Task: estimate the r2SCAN result for an O atom (neighbours Ga at 1.87 Å (which has 4 O), Zn at 2.00 Å (4 O), Zn at 2.13 Å (4 O), In at 2.22 Å (6 O); 2.42 Å from the defect) at interstitial H (charge -1; as H on metal; nearest metals Zn at 1.7 Å, Zn at 1.9 Å, In at 2.2 Å, Ga at 2.7 Å and Ga at 3.1 Å) in amorphous InGaZnO4 (cooled at 3 K/ps) (remark: not checked against measurements; a learned potential made the glass; usually not the lowest form at this charge; includes a lasting rearrangement of the glass; without the cell's charged background, about 0.2 eV higher per unit of positive charge; with the core hole its sign may differ).
Answer: initial-state O 1s binding energy relative to the average for oxygen in the defect-free film 0.07 eV and initial-state O 1s core-level shift (CLS) from the same atom's binding energy in the pristine structure -0.37 eV